First-principles data

DFT (PBEsol) run on Ca2BiSbO6 (R-3), Sn substituting for Sb, 1 in 4 (remark: doubtful) finished: total spin moment m_s of the cell = 0.402 μ_B, maximum local spin moment = 0.027 μ_B
DFT (PBEsol) run on RuAgF6 (P-31c), O_F, 2.78% O finished: total spin moment m_s of the cell = 17 μ_B, maximum local spin moment = 1.676 μ_B
r2SCAN meta-GGA run on SnHgS2 (P3m1), Bi substituting for S (site 1 of 2), 1 in 18 (remark: doubtful) finished: total spin moment m_s of the cell = 0.500 μ_B, maximum local spin moment = 0.146 μ_B
AM05 run on In5Ga2P3As4 (Cm), neutral V_In (site 3 of 5), 42-atom cell (remark: doubtful: the moment doesn't fit the electron count, so bands are partly filled on this k-mesh) finished: total spin moment m_s of the cell = 0.548 μ_B, maximum local spin moment = 0.158 μ_B
r2SCAN meta-GGA run on H6PNO4 (I-42d), Si substituting for P, 1 in 4 finished: total spin moment m_s of the cell = 1 μ_B
r2SCAN+rVV10 run on KAgCl3 (C2/c), Sr_K, 1 in 6 (remark: doubtful) finished: total spin moment m_s of the cell = 0.135 μ_B, maximum local spin moment = 0.121 μ_B
N12 run on MgV2O6 (C2/m), As_O (2-fold site), 1 in 36 finished: total spin moment m_s of the cell = 1 μ_B, maximum local spin moment = 0.278 μ_B
TASK run on Al2CO (I-42d), neutral H_i, 32-atom cell (remark: doubtful) finished: total spin moment m_s of the cell = 0.324 μ_B, maximum local spin moment = 0.007 μ_B
r2SCAN+rVV10 run on Rb2LiAsO4 (Cmc21), N_O (site 3 of 3), 1 in 24 (remark: doubtful: the cell isn't fully relaxed) finished: total spin moment m_s of the cell = 1 μ_B, maximum local spin moment = 0.632 μ_B
DFT (PBEsol) run on SiO2 (P212121), Au_Si (site 2 of 2), 1 in 16 finished: total spin moment m_s of the cell = 1 μ_B, maximum local spin moment = 0.255 μ_B
DFT-LDA run on SbTeCl (P3m1), neutral V_Cl, 27-atom cell (remark: doubtful) finished: total spin moment m_s of the cell = 0.004 μ_B, maximum local spin moment = 0.000 μ_B
r2SCAN meta-GGA run on Mg2C (Fm-3m), Pd substituting for Mg, 2.5% Pd finished: total spin moment m_s of the cell = 2 μ_B, maximum local spin moment = 0.395 μ_B
AK13 run on GaAl5N4P2 (Cm), Ge_P (site 2 of 2), 1 in 8 (remark: doubtful) finished: total spin moment m_s of the cell = 1.002 μ_B
DFT (PBEsol) run on NaYCoWO6 (P21), neutral Y_W, 40-atom cell finished: total spin moment m_s of the cell = 13 μ_B, maximum local spin moment = 2.693 μ_B
r2SCAN+D3(BJ)-ATM run on W3MoS5Te3 (Cm), neutral W-on-Te antisite (site 3 of 3), 24-atom cell (remark: doubtful: the moment doesn't fit the electron count, so bands are partly filled on this k-mesh) finished: total spin moment m_s of the cell = 1.793 μ_B, maximum local spin moment = 0.835 μ_B
r2SCAN meta-GGA run on Mg2NiO3 (P-3m1), neutral V_O (next to 3 Mg and 3 Ni), 54-atom cell (remark: doubtful) finished: total spin moment m_s of the cell = 16.07 μ_B